DFT results

| crystal | system | method | remark | result |
|---|---|---|---|---|
| uncovered (0001) face of cobalt | surface Co atom (bonded to 9 Co, and to Cl and Ge of the adsorbate; 0.1 Å above the adsorbate-free surface's top heavy atom; one of 2 alike) beside reacted GeCl4 (split into Ge (on Co) and 4 × Cl (on Co)), θ = 1.19 nm⁻² | r2SCAN on r2SCAN+rVV10 geometries | other products may be lower | Bader charge of Co (ground state) 0.12 e; Bader charge of Co (with the core hole, counting its charge) 0.01 e; local spin moment of Co (ground state) 1.81 μB; local spin moment of Co (with the core hole) 0.47 μB; range of the initial-state Co 2p3/2 shifts over the like atoms (highest less lowest) 0.06 eV |
| clean CoSi$_{2}$(111) surface with Si–Co–Si trilayer termination | surface Co atom (bonded to 7 Si, and to I of the adsorbate; 0.5 Å below the adsorbate-free surface's top heavy atom) beside reacted HfI4 (split into HfI3 (on Co and Si) and I (on Co and Si)), θ = 0.91 nm⁻² | r2SCAN on r2SCAN+rVV10 geometries | other products may be lower | Bader charge of Co (ground state) -0.89 e; Bader charge of Co (with the core hole, counting its charge) -0.63 e |
| interstitial Co in amorphous Zn$_{2}$SiO$_{4}$ | q = -1, average of the lowest-energy sites of the cells | r2SCAN | a learned potential made the glass | Bader charge of Co 0.71 e; net spin moment 2 μB |